Computed values

## Ti2Nb2VN5 (P3m1, #156)
PBEsol results
atomic volume: 9.8 Å^3/atom

## Ga3AlN3As (Pm, #6)
LDA results
atomic volume: 13.3 Å^3/atom